compound  symmetry  case  method  remark  result
MgZn5Te6  No. 156  (10-10) in-plane biaxial strain of +0.8%  r²SCAN  without LO-TO splitting  top zone-centre optical mode 284 cm-1
fluorite-type CoSi2  -  -  HSE  -  density of states within about 0.4 eV of the Fermi energy 0.231 states/eV per atom
Na2LiTlI4  No. 65  (010) plane strained biaxially by +1%, remaining dimensions unchanged  RS-DDH  -  calculated lowest direct band-gap energy E_dir 4.822 eV
LiTaN2  I-42d  -  MS-B86bl  -  formation enthalpy -0.88 eV per atom
CaLaCdCu  No. 216  -  HSE12  -  density of states within about 0.2 eV of the Fermi energy 0.572 states/eV per atom; mean Fermi velocity ⟨v_F⟩ 4.688 10⁵ m/s
Al2PAs  No. 115  uniaxial strain ε = -2.4% along [001]  AM05  -  calculated lowest direct band-gap energy E_dir 1.248 eV
In2O3  P63/mmc  at 2 GPa  LC-ωPBE+SOC  -  softest optical mode frequency at q = 0 (negative if unstable) 71.31 cm-1
TiNb4AlC2  No. 187  -  GGA-PBEsol  -  density of states within about 0.2 eV of the Fermi energy 0.804 states/eV per atom
Li2InGaTe4  I-4  -  DFT-LDA  -  V/N 29.9 Å³ per atom
CsRbS2  No. 26  -  r²SCAN  -  softest optical mode frequency at q = 0 (negative if unstable) 28.13 cm-1; mean clamped-ion dielectric constant 3.519; long-wavelength index of refraction (isotropic average) 1.876
YPb2BiO6  No. 12  -  SevenNet-0 (machine-learned potential)  -  Hill shear modulus 47.08 GPa; E_Hill 124.4 GPa; VRH Poisson's ratio 0.321; longitudinal acoustic velocity (polycrystalline average) 4.585 km/s; transverse wave speed c_T in a polycrystalline solid 2.352 km/s; Debye temperature derived from elastic moduli 312.8 K
LuAlSi2O7  No. 5  -  r²SCAN+rVV10  -  calculated band-gap energy 5.52 eV
BaMgCu2  No. 166  -  HSE12s  -  V/N 26.1 Å³ per atom
SnSi7  No. 25  keeping the GeSi7 lattice  HSE  -  calculated lowest direct band-gap energy E_dir 0.820 eV
SrRh2Zn  R-3m  -  SevenNet-l3i5 (machine-learned potential)  -  softest optical mode frequency at q = 0 (negative if unstable) 30.32 cm-1
CsNa2RhCl6  R-3  -  vdW-DF3-opt2  doubtful  average electron effective mass 2.74 m_0